First-principles data

r2SCAN predicts that SrRh2SbAs (I4mm) has a net moment of 0.00 μB/atom.
HSE06+D3 predicts that double perovskite Ba2ScNbO6 has a net moment of 0.00 μB/atom.
r2SCAN+D4 predicts that NbOBr2 (C2/m) has a net moment of 0.00 μB/atom.
r2SCAN+rVV10 predicts that PbGa2Br4 (Cmmm) has a net moment of 0.00 μB/atom.
r2SCAN+rVV10 predicts that MgGa2Se4 (P-3m1) has a net moment of 0.00 μB/atom.
r2SCAN gives RhIr7 (Fm-3m) a net moment of 0.00 μB/atom.
r2SCAN+rVV10 gives SrNdBi6 (Fm-3m) (remark: 4f moments left out) a net moment of 0.00 μB/atom.
r2SCAN gives Rh6GeBiAs3 (P-6m2) a net moment of 0.00 μB/atom.
HSE06 predicts that BN (P63/mmc) has a net moment of 0.00 μB/atom.
r2SCAN predicts that PbF2 (P-62m) has a net moment of 0.00 μB/atom.
r2SCAN gives TaW2B2 (P4/mbm) a net moment of 0.00 μB/atom.
r2SCAN+D4 predicts that Bi2TeO6 (Cmce) has a net moment of 0.00 μB/atom.
HSE06 gives ZnAsP (P21) a net moment of 0.00 μB/atom.
HSE06 gives Ca5As3H (P63/mcm) a net moment of 0.00 μB/atom.
r2SCAN+rVV10 gives CaSi2 (P63/mmc) a net moment of 0.00 μB/atom.
PBE predicts that Rb2SnAs2 (Ibam) has a net moment of 0.00 μB/atom.
r2SCAN predicts that MgSc6S8 (R3m) has a net moment of 0.00 μB/atom.
r2SCAN gives AgZn (P4/mmm) a net moment of 0.00 μB/atom.
r2SCAN predicts that CaPbTi2O6 (Cmc21) has a net moment of 0.00 μB/atom.
r2SCAN+rVV10 gives Cs2HgF4 (I4/mmm) a net moment of 0.00 μB/atom.
HSE06 gives ordered ZnSe0.5S0.5 (Cmmm) a net moment of 0.00 μB/atom.
r2SCAN+rVV10 gives K2BrCl5 (C2/m) a net moment of 0.00 μB/atom.
r2SCAN predicts that MgIrH2 (P4/mmm) has a net moment of 0.00 μB/atom.
r2SCAN predicts that benitoite-type BaTiGe3O9 has a net moment of 0.00 μB/atom.